Calculations on Ca4Sn2N (I4_1/amd) with r²SCAN yield a Ca–N nearest-neighbor distance of 2.37 angstrom and a closest Sn–Sn contact distance of 3.34 angstrom.

With r²SCAN+rVV10, we obtain for K3TaSe4 (Pnma) a Ta–Se nearest-neighbor distance of 2.39 angstrom and a K–Se nearest-neighbor distance of 3.20 angstrom.

With r²SCAN, we obtain for Zr4CoAu (P4/mcc) a Zr–Co nearest-neighbor distance of 2.70 angstrom and a closest Au–Au contact distance of 2.76 angstrom.

Calculations on NbRh2Au (Pmmn) with r²SCAN yield a Nb–Rh nearest-neighbor distance of 2.72 angstrom and a Rh–Au nearest-neighbor distance of 2.74 angstrom.

Calculations on Ba3Cu2Fe2O5Se2 (I4/mmm) with r²SCAN yield a Fe–O nearest-neighbor distance of 1.88 angstrom, a Cu–Se nearest-neighbor distance of 2.49 angstrom and a Ba–O nearest-neighbor distance of 2.69 angstrom.

With r²SCAN, we obtain for Ca3Sn2 (P4_32_12) a closest Sn–Sn contact distance of 2.96 angstrom and a Ca–Sn nearest-neighbor distance of 3.21 angstrom.

With r²SCAN, we obtain for Hf6AlN (R-3) a Hf–N nearest-neighbor distance of 2.23 angstrom and a Hf–Al nearest-neighbor distance of 3.05 angstrom.

Calculations on CaCO3 (Pnma) with r²SCAN yield a C–O nearest-neighbor distance of 1.28 angstrom and a Ca–O nearest-neighbor distance of 2.36 angstrom.

With r²SCAN+U, we obtain for Cs2MnF6 (Fm-3m) a Mn–F nearest-neighbor distance of 1.82 angstrom and a Cs–F nearest-neighbor distance of 3.19 angstrom.

With r²SCAN+rVV10, we obtain for NaCrSnSe4 (Pm) a Cr–Se nearest-neighbor distance of 2.56 angstrom, a Sn–Se nearest-neighbor distance of 2.68 angstrom and a Na–Se nearest-neighbor distance of 2.97 angstrom.

Calculations on IrCuAu (P4/nmm) with r²SCAN yield a closest Ir–Ir contact distance of 2.64 angstrom, an Ir–Cu nearest-neighbor distance of 2.66 angstrom and a Cu–Au nearest-neighbor distance of 2.72 angstrom.

Calculations on K3Ni2PaO6 (C2/m) with r²SCAN+U yield a Ni–O nearest-neighbor distance of 2.16 angstrom, a Pa–O nearest-neighbor distance of 2.19 angstrom and a K–O nearest-neighbor distance of 2.63 angstrom.

Calculations on Na2BaH4 (Cmcm) with r²SCAN+rVV10 yield a Na–H nearest-neighbor distance of 2.22 angstrom and a Ba–H nearest-neighbor distance of 2.63 angstrom.

Calculations on TlIn2UI6 (R3) with r²SCAN+U yield a U–I nearest-neighbor distance of 3.14 angstrom, an In–I nearest-neighbor distance of 3.46 angstrom and a Tl–I nearest-neighbor distance of 3.46 angstrom.

Calculations on Mg3IrPt2 (P4/mmm) with r²SCAN yield a Mg–Ir nearest-neighbor distance of 2.67 angstrom and a Mg–Pt nearest-neighbor distance of 2.71 angstrom.

Calculations on CrPd (Pnma) with r²SCAN yield a Cr–Pd nearest-neighbor distance of 2.70 angstrom.

Calculations on Ca2PtCu (Amm2) with r²SCAN yield a Pt–Cu nearest-neighbor distance of 2.53 angstrom, a Ca–Cu nearest-neighbor distance of 2.98 angstrom and a Ca–Pt nearest-neighbor distance of 3.01 angstrom.

With r²SCAN, we obtain for ordered W0.5Mo0.5Ni3 (Pmm2) a closest Ni–Ni contact distance of 2.47 angstrom, a Mo–Ni nearest-neighbor distance of 2.49 angstrom and a W–Ni nearest-neighbor distance of 2.49 angstrom.

With r²SCAN, we obtain for SrMg4Sn3 (P4/mmm) a closest Sn–Sn contact distance of 2.86 angstrom, a Mg–Sn nearest-neighbor distance of 2.89 angstrom and a Sr–Sn nearest-neighbor distance of 3.68 angstrom.

With r²SCAN, we obtain for Ti2MoFe (P4/mmm) a Ti–Fe nearest-neighbor distance of 2.64 angstrom and a Ti–Mo nearest-neighbor distance of 2.71 angstrom.

Calculations on C16H20CuN14 (P-1) with r²SCAN+rVV10 yield a N–H nearest-neighbor distance of 1.02 angstrom, a C–H nearest-neighbor distance of 1.09 angstrom, a C–N nearest-neighbor distance of 1.17 angstrom and a Cu–N nearest-neighbor distance of 1.97 angstrom.

Calculations on MnAuSb (F-43m) with r²SCAN yield an Au–Sb nearest-neighbor distance of 2.78 angstrom and a Mn–Au nearest-neighbor distance of 2.78 angstrom.

With r²SCAN, we obtain for CoPt2Al4 (R-3m) a Pt–Al nearest-neighbor distance of 2.53 angstrom and a Co–Al nearest-neighbor distance of 2.58 angstrom.

Calculations on HfZrCuIn (P4mm) with r²SCAN yield a Hf–Cu nearest-neighbor distance of 2.78 angstrom, a Zr–Cu nearest-neighbor distance of 2.85 angstrom and a closest In–In contact distance of 3.11 angstrom.